Simulation summary

When a neutral missing iron atom in hercynite (FeAl2O4) (28-atom cell) is calculated with PBEsol, the net spin magnetic moment per cell is 4.274 Bohr magnetons and the max. atomic spin moment m_s is 3.755 Bohr magnetons. We ran PBE+D3(BJ) on iodine incorporated on the selenium sublattice (next to 3 Hf) in HfSnSe4 (P-3m1) (1 in 16) (remark: doubtful) and found that its net spin magnetic moment per cell is 0.327 Bohr magnetons and its max. atomic spin moment m_s is 0.047 Bohr magnetons. We ran PBE+D3 on a neutral missing barium atom in BaSrCl4 (P4/mmm) (24-atom cell) and found that its net spin magnetic moment per cell is 1.931 Bohr magnetons and its max. atomic spin moment m_s is 0.201 Bohr magnetons. When sulfur incorporated on the chlorine sublattice in CaHCl (P6_3/mmc) (1 in 8) is calculated with PBE (remark: doubtful: the moment doesn't fit the electron count, so bands are partly filled on this k-mesh), the net spin magnetic moment per cell is 0.772 Bohr magnetons and the max. atomic spin moment m_s is 0.139 Bohr magnetons. We ran PBE on nitrogen incorporated on the oxygen sublattice (site 3 of 6) in HfWO5 (Pmm2) (5% N) and found that its net spin magnetic moment per cell is 0.996 Bohr magnetons and its max. atomic spin moment m_s is 0.104 Bohr magnetons. We ran HSE06 on a neutral missing carbon atom (site 1 of 2) in SnC (P6_3mc) (32-atom cell) (remark: doubtful) and found that its net spin magnetic moment per cell is 0.500 Bohr magnetons and its max. atomic spin moment m_s is 0.122 Bohr magnetons. When a neutral missing lithium atom (site 3 of 8) in Li16TaNbP8O (R3) (27-atom cell) is calculated with PBEsol (remark: doubtful), the net spin magnetic moment per cell is 0.327 Bohr magnetons and the max. atomic spin moment m_s is 0.020 Bohr magnetons. When a neutral S vacancy (site 1 of 3) in Hf3TiS8 (P2/m) (24-atom cell) is calculated with r2SCAN+D3(BJ), the net spin magnetic moment per cell is 2.002 Bohr magnetons and the max. atomic spin moment m_s is 0.697 Bohr magnetons.